{"formula": "Ga₂N₄SiZn", "sg": "I4̄2m", "case": "keeping the ZnIn₂SiN₄ lattice", "xc": "GW (G0W0 from r2SCAN)", "computed minimum direct band gap [eV]": 2.803}
{"formula": "CoPt₈", "sg": "I4/mmm", "xc": "EAM (force field)", "single-crystal elastic constant C44 [GPa]": 92.56, "Voigt-Reuss-Hill Poisson ratio ν_VRH": 0.382, "longitudinal sound speed in the polycrystalline material [km/s]": 4.337, "v_t (polycrystal) [km/s]": 1.894, "Debye temperature from elastic constants [K]": 260.8}
{"formula": "BAl4PSb4", "sg": "R3m", "xc": "r²SCAN", "remark": "doubtful: the gap is so narrow that the bands may be crossed or inverted", "computed VBM–CBM gap [eV]": 0.0}
{"formula": "Ga3NPSb", "sg": "P3m1", "case": "at 6 GPa", "xc": "GGA-PBEsol", "remark": "doubtful", "density of electronic states g(E) within roughly 0.2 eV on either side of the Fermi level [states/eV per atom]": 0.206}
{"formula": "AlNiZn", "sg": "P4₂/mmc", "xc": "GGA-PBEsol", "single-crystal elastic constant C33 [GPa]": 274.3, "single-crystal elastic constant C44 [GPa]": 62.64, "Drude ħω_p (rms average over x, y and z) [eV]": 6.449, "bare in-plane plasma frequency ω_p,ab [eV]": 7.012, "c-axis unscreened plasma energy [eV]": 5.144, "direction-averaged ρλ [10⁻¹⁶ Ω m²]": 9.954}
{"formula": "Ge₂Si₃Sn₃", "sg": "Cm", "xc": "SOGGA11", "density of electronic states g(E) within roughly 0.4 eV on either side of the Fermi level [states/eV per atom]": 0.133}
{"formula": "Ca₈GeP₂Sn", "sg": "I4/mmm", "case": "P = 1 GPa", "xc": "r2SCAN+SOC", "density of electronic states g(E) within roughly 0.4 eV on either side of the Fermi level [states/eV per atom]": 0.356}
{"formula": "H₂LaO₂Y", "sg": "P4̄m2", "xc": "r²SCAN", "computed minimum direct band gap [eV]": 3.946}
{"formula": "Pb₆SSe₄", "sg": "C2", "xc": "HSE", "formation energy per atom [eV/atom]": -0.4}
{"formula": "Co₄Ir₃Ni", "sg": "C222", "xc": "HISS", "net spin moment [Bohr magnetons per atom]": 1.3}
{"formula": "LaNPZn", "sg": "R3m", "xc": "HSE", "computed VBM–CBM gap [eV]": 0.0}
{"formula": "Co₂IrV₃", "sg": "C2/m", "xc": "HSE", "density of electronic states g(E) within roughly 0.4 eV on either side of the Fermi level [states/eV per atom]": 0.758, "highest Γ-point phonon frequency of the simulation cell [cm^-1]": 291.9, "formation energy referenced to the P4/mmm phases of VIr and VCo [meV atom⁻¹]": -12.05}
{"formula": "B20 CrGe", "sg": "P213", "xc": "r²SCAN", "remark": "doubtful", "atomic volume [Å3/atom]": 14}
{"formula": "SrYZn", "sg": "P4/nmm", "xc": "HSE", "remark": "doubtful: it includes the strain energy of another functional's geometry", "formation energy per atom [eV/atom]": -0.1}
{"formula": "NiAs-type AuSn", "case": "under uniaxial strain of +0.5% in the [112̄0] direction", "expt.": "unstrained AuSn (nickel arsenide structure, P63/mmc): resistivity 10 μΩ cm (298 K, approximate)", "xc": "r²SCAN", "remark": "doubtful: the k-mesh, or the interpolation on it, may be too coarse", "bulk resistivity at room temperature [micro-ohm cm]": 12}
{"formula": "AsGaInSb", "sg": "P4mm", "case": "(001) in-plane biaxial strain of +0.75%", "xc": "GGA-PBEsol", "atomic volume [Å3/atom]": 25}